Calculated properties

Li₃NbO₄ in Cmcm; r²SCAN; formation energy: -2.59 eV per atom
B₃Na₂Sn in R3̄m; r²SCAN; formation energy: -0.07 eV per atom
SiTe₂Tl in P2₁/c; r²SCAN; formation energy: -0.25 eV per atom
KFe4RuO8 in P-31m; r2SCAN+U; formation energy: -1.56 eV per atom
AsCdO₆V in Cm; r2SCAN+rVV10; formation energy: -1.82 eV per atom
BaVS3 in Fdd2; r²SCAN; formation energy: -1.55 eV per atom
NaLi3Cl4 in P-43m; GGA-PBE; formation energy: -1.84 eV per atom
BBeCo₃Sc in P6/mmm; r²SCAN; formation energy: -0.34 eV per atom
GeLi₂MnO₄ in Pmn2₁; r2SCAN+rVV10; formation energy: -2.13 eV per atom
BrHgI in Cmc2₁; rev-vdW-DF2; formation energy: -0.33 eV per atom
B₃C₉Sc₂ in Pm; GGA-PBE; formation energy: -0.23 eV per atom
Br₄H₄N₂Se₄ in P1̄; r2SCAN+D4; formation energy: -0.12 eV per atom
TlBiTe2 in P-3m1; r2SCAN+rVV10; formation energy: -0.34 eV per atom
Rb2WSe4 in Pnma; r2SCAN+rVV10; formation energy: -0.98 eV per atom
FeKMnO₄ in P2₁/m; r2SCAN+U; formation energy: -1.87 eV per atom
Be₂GdGe₂K in P3̄m1; r²SCAN; formation energy: -0.35 eV per atom